DFT results

Within r2SCAN+rVV10, BaLaAuTe3 (Cmcm) is found to have a mean atomic volume of 33.6 Å3/atom.
Within r2SCAN+rVV10, KLi2Br3 (P-4m2) is found to have a magnetization M of 0.00 μB per atom.
Within PBE, half-Heusler TiRhSn is found to have a largest atom-resolved magnetic moment of 0.34 μ_B, a μ_0M of 0.11 T, an absolute spin polarisation at the Fermi level of 18 % and an energy by which FM order is favored over the best competing order of 2 meV per magnetic atom.
Yb3Pd4Ge4 (Immm) was studied in PBE, where its theoretical electronic band gap equals 0.00 eV.
Ca2RhSi2 (C2/m) was studied in r²SCAN, where its density ρ equals 3.87 g/cc, its formation energy ΔE_cp relative to the most competing phases equals 49 meV/atom, its cohesive energy per atom equals 4.55 eV per atom and its N(E_F) equals 0.38 per eV per atom.
LiFeW3Cl12 (P312) (element: W) was studied in PBEsol+U+V, where its mean Hubbard parameter U from linear-response calculations equals 3.07 eV, its average metal–ligand intersite Hubbard V from linear response equals 0.19 eV and its d character of the VBM (PBEsol+U+V) equals 60 %.
Sr2CaBr6 (Pnnm) was studied in HSE06, where its theoretical minimum direct band gap equals 5.82 eV.
Within DFT (r2SCAN), spinel MnFe2O4 (start: r²SCAN) is found to have a r2SCAN mean-field band gap underlying one-shot GW of 0.13 eV.